Simulation summary

| compound | symmetry | system | method | remark | result | observed |
|---|---|---|---|---|---|---|
| BaAu₂InSn | No. 129 | (110) surface plane, 4.9 Å film | WC | - | density of states within about 0.2 eV of the Fermi level 0.628 states/eV per atom | - |
| L10 AuCu | - | silicon atom occupying a gold lattice site (SiAu), 1 in 16 | HSE12 | doubtful: it relaxed to a cell whose proportions differ from the given one's by over 8% | density of states within about 0.4 eV of the Fermi level 0.216 states/eV per atom | - |
| alpha-Ga₂O₃ | - | (0001) surface plane, 4.5 Å film | r²SCAN | - | electron affinity 3.44 eV | Ga2O3 (C2/m): electron affinity 4 eV |
| KMgAsO₄ | No. 5 | - | DD-RSH-CAM | - | theoretical band gap 8.98 eV | - |